According to PBEsol, Pb2CdSe3 [P-3m1] has a θ$_{D}$ from the mean sound velocity of 193.2 K.
At the rev-vdW-DF2 level, BiSc$_{2}$Se [R-3m, No. 166] shows a θ$_{D}$ from the mean sound velocity of 284.5 K.
According to r2SCAN, V$_{2}$LuYO$_{8}$ [I-4, No. 82] has a θ$_{D}$ from the mean sound velocity of 492.6 K.
At the PBEsol level, MoNb$_{3}$C$_{2}$N$_{2}$ [Pmm2, No. 25] shows a θ$_{D}$ from the mean sound velocity of 629.6 K.
According to PBEsol, AlHg$_{2}$CuTeS$_{3}$ [P1, No. 1] has a θ$_{D}$ from the mean sound velocity of 216.4 K.
According to PBEsol, Ge7SSe5Te [R3m] has a θ$_{D}$ from the mean sound velocity of 281.6 K.
At the WC level, RbAu3Te2 [P-3m1] (remark: doubtful: it relaxed to a cell whose proportions differ from the given one's by over 8%) shows a θ$_{D}$ from the mean sound velocity of 116.5 K.
At the PET-OMat-S (machine-learned potential) level, Zn3InAlSe5S [R3] shows a θ$_{D}$ from the mean sound velocity of 248.1 K.
At the PBEsol level, TaLa$_{2}$NaS$_{6}$ [R3, No. 146] shows a θ$_{D}$ from the mean sound velocity of 202.4 K.
At the PBEsol level, ordered AlP$_{0.6}$Sb$_{0.4}$ [I-4m2, No. 119] shows a θ$_{D}$ from the mean sound velocity of 384.9 K.
At the PBEsol level, In$_{3}$Co$_{5}$ [Im-3m, No. 229] shows a θ$_{D}$ from the mean sound velocity of 349.1 K.
According to PBEsol, RaAs$_{2}$O$_{6}$ [P-31m, No. 162] has a θ$_{D}$ from the mean sound velocity of 406.1 K.
At the PBEsol level, MoTiCN [P2/m] shows a θ$_{D}$ from the mean sound velocity of 793.9 K.
According to PBEsol, WHfK$_{2}$O$_{6}$ [Fm-3m, No. 225] has a θ$_{D}$ from the mean sound velocity of 574.9 K.
According to PBEsol, Ca$_{2}$SbI [R-3m, No. 166] has a θ$_{D}$ from the mean sound velocity of 204.1 K.
According to PBEsol, La$_{2}$SSeH$_{2}$ [P-3m1, No. 164] has a θ$_{D}$ from the mean sound velocity of 381.9 K.